Computed values

| formula | case | functional | remark | ΔΦ [eV] |
|---|---|---|---|---|
| adsorbate-free Cu(111) surface | ordered monolayer of the carboxylic acid C13H26O2 (R-COOH → RCOO* + ½ H2, R = dodecyl), surface density 3.64 molecules per nm², 1 in each cell | optB88-vdW on rev-vdW-DF2 geometries | this kind of calculation missed its lab check; such changes were mostly too negative; noisy by about 0.05 eV | -0.90 |
| adsorbate-free Mo(110) surface | ordered monolayer of the phosphonic acid C11H23O3P (R-PO(OH)2 → RPO3H* + ½ H2, R = undec-10-enyl), surface density 4.77 molecules per nm², 1 in each cell | rev-vdW-DF2 | this kind of calculation missed its lab check; such changes were mostly too negative | -2.38 |